Calculated properties

* GaAu$_{3}$Cs$_{3}$ in C2/m, no. 12: r2SCAN meta-GGA EFG tensor eigenvalue V$_{zz}$ for Ga 8.03 ×10²¹ V/m², Ga quadrupolar asymmetry parameter η$_{Q}$ 0.98, magnitude of e²qQ/h at the Ga site 33.2 MHz, maximum gallium nuclear quadrupole resonance (NQR) frequency 19.1 MHz
* Al$_{4}$AuPd$_{3}$ in R3, no. 146: r2SCAN meta-GGA g(E$_{F}$) 0.19 per eV per atom
* Ir$_{3}$Rh$_{3}$Mo$_{2}$ in Amm2, no. 38: r2SCAN meta-GGA average Bader volume per Mo atom 12.0 Å³, average Bader volume per Rh atom 14.1 Å³, average Bader volume per Ir atom 15.7 Å³
* PaBa$_{2}$O$_{4}$ in Pbam, no. 55: r2SCAN meta-GGA site-resolved magnetic moment (Ba) 0.05 Bohr magnetons, site-resolved magnetic moment (Pa) 0.23 Bohr magnetons
* MnCs$_{2}$P$_{2}$Se$_{6}$ in P2$_{1}$/c, no. 14: r2SCAN+rVV10 elastic constant C$_{44}$ 10.3 GPa, elastic constant C$_{55}$ 3.2 GPa, elastic constant C$_{66}$ 8.2 GPa, elastic constant C$_{15}$ -3.9 GPa, elastic constant C$_{25}$ 0.3 GPa, elastic constant C$_{35}$ 1.1 GPa
* Zr2MoRu in P4/mmm: r2SCAN meta-GGA L* 78, CIELAB a* (+ red, − green) 1, CIE 1976 b* coordinate 6, C* 6
* Y6InSe3S2 in C2/m: r2SCAN meta-GGA normalized first moment of the occupied Se 4p projected density of states about E$_{F}$ -4.87 eV, number of electrons in occupied 3p states per S atom 4.6, normalized first moment of the occupied S 3p projected density of states about E$_{F}$ -5.49 eV
* InNi$_{6}$Lu$_{13}$ in R$\bar{3}$m, no. 166: r2SCAN meta-GGA first-neighbor distance r(Ni–Ni) 2.55 angstrom, first-neighbor distance r(Lu–Ni) 2.61 angstrom, first-neighbor distance r(Lu–In) 3.25 angstrom
* Cs3Ca2InCl9 in P-3m1: r2SCAN+rVV10 average Bader volume per Cs atom 39.6 Å³, average Bader volume per Ca atom 12.6 Å³, average Bader volume per In atom 18.2 Å³, average Bader volume per Cl atom 33.9 Å³
* InZn$_{8}$Ni$_{4}$ in I4/mmm, no. 139: r2SCAN meta-GGA orbital-resolved DOS at E$_{F}$ for Ni 3d (eV⁻¹ per Ni atom) 0.59, orbital-resolved DOS at E$_{F}$ for Zn 3d (eV⁻¹ per Zn atom) 0.009, orbital-resolved DOS at E$_{F}$ for In 5s (eV⁻¹ per In atom) 0.088, orbital-resolved DOS at E$_{F}$ for In 5p (eV⁻¹ per In atom) 0.64
* TiTl$_{2}$Br$_{6}$ in Fm$\bar{3}$m, no. 225: r2SCAN+rVV10 shifted to the HSE06 gap direct optical absorption coefficient α at λ = 589 nm 0.00 per μm, ideal solar conversion efficiency of a 0.5 micron thick PV cell without phonon-assisted absorption 10.1 %
* C$_{13}$H$_{12}$S$_{2}$ in P2$_{1}$2$_{1}$2, no. 18: r2SCAN+rVV10 elastic constant C$_{11}$ 17.1 GPa, elastic constant C$_{12}$ 7.2 GPa, elastic constant C$_{13}$ 11.1 GPa, elastic constant C$_{22}$ 18.1 GPa, elastic constant C$_{23}$ 10.1 GPa, elastic constant C$_{33}$ 12.8 GPa
* GaPt$_{15}$Mn$_{4}$ in P4/mmm, no. 123: r2SCAN meta-GGA average partial charge on manganese by Bader partitioning 1.13 e, average partial charge on platinum by Bader partitioning -0.37 e, average partial charge on gallium by Bader partitioning 1.00 e
* C$_{16}$H$_{12}$F$_{2}$N$_{2}$O$_{2}$ in P$\bar{1}$, no. 2: r2SCAN+rVV10 heat of formation -0.2 eV atom⁻¹
* FeSeO$_{4}$ in Pmn2$_{1}$, no. 31: r2SCAN+U energy offset ΔE to the next same-spin valence band 0.00 eV
* InCoLa$_{3}$ in C2/m, no. 12: r2SCAN meta-GGA C$_{abs}$/V of a small sphere in water (400–700 nm) 16 μm²/μm³, C$_{abs}$/V of a small sphere in water (700–1350 nm) 4.8 μm²/μm³